ScTa2Fe3 [#123]; r2SCAN meta-GGA; ΔEf: -0.04 eV atom⁻¹
Ca2Mg3Ag2 [#12]; r2SCAN meta-GGA; (ρλ)_max (worst transport axis): 20.8 ×10⁻¹⁶ Ω m²
NbV2Al4 [I4/mmm]; r2SCAN meta-GGA; ωp: 2.15 eV; root-mean-square Fermi velocity: 2.16 ×10⁵ m/s; product of electrical resistivity ρ and carrier mean free path λ: 26.9 ×10⁻¹⁶ Ω m²; ħω_p,min: 1.99 eV; highest plasma frequency ωp in any direction: 2.22 eV; product of bulk resistivity and mean free path (ρ0λ) along the optimal axis: 25.6 ×10⁻¹⁶ Ω m²
Y5NiRu4 [#123]; r2SCAN meta-GGA; average Bader volume of Y: 14.6 Å3; average Bader volume of Ni: 21.8 Å3; average Bader volume of Ru: 24.9 Å3
MnTi5Te10 [#2]; r2SCAN+rVV10; stiffness coefficient c24: 10.1 GPa; stiffness coefficient c25: -4.1 GPa; stiffness coefficient c26: -2.4 GPa; stiffness coefficient c34: 7.3 GPa; stiffness coefficient c35: 6.3 GPa; stiffness coefficient c36: -1.4 GPa
Ba3Cu2Au4 [#12]; r2SCAN meta-GGA; stiffness coefficient c46: 2.4 GPa
SrB2S4 [#87]; r2SCAN shifted to the HSE06 gap; ordinary index no at 589 nm (E ⊥ c): 2.22; refractive index along the c axis at 589 nm: 2.39
Ca4Th3PuN8 [#166]; r2SCAN meta-GGA; ab-plane effective electron mass: 7.6 m₀; effective mass of electrons along the crystallographic c axis: 29 m₀